Computed values

crystal, symmetry, system, theory, charge-state transition level (+/0) referenced to the VBM [eV]
orthorhombic Rb2Mg5As4, Cmcm, "vanadium at the Mg position, crystallographic site 8f, atomic coordinates (0, 0.36, 0.61)", DD-RSH-CAM, 0.68